We ran LDA on a CuInP2S6-type monolayer of CuBiP2S6 at the transition state of uniform reversal with its dipole like the polar form's (the polar form is taken with its dipole pointing up, in an applied vertical field D/ε0, positive upward, atoms held fixed) (remark: not checked against measurements) and found that its energy relative to its polar form at -2 V/nm is 156.25 meV per 10-atom cell, its energy relative to its polar form at -1 V/nm is 159.54 meV per 10-atom cell, its energy relative to its polar form at -0.4 V/nm is 161.58 meV per 10-atom cell, its energy relative to its polar form at 0 V/nm is 162.98 meV per 10-atom cell, its energy relative to its polar form at 0.4 V/nm is 164.39 meV per 10-atom cell and its energy relative to its polar form at 1 V/nm is 166.56 meV per 10-atom cell.